Computed values

Al4CuSi (R-3m, no. 166), in the unit cell of PtAl4Si by HSE06 -> calculated energy band gap 0.0 eV
CuIrNi (I4mm, no. 107), at 10 GPa by r²SCAN -> volume 12 Å³/atom
Pb4STe3 (C2/m, no. 12), ε_[010] = +0.75%, uniaxial by r²SCAN -> volume 33 Å³/atom
AgInMg2Se4 (I-42m, no. 121), +0.75% (100) biaxial strain by HSE06 (remark: without LO-TO splitting) -> highest phonon wavenumber at q = 0 (without LO–TO splitting) 276 cm-1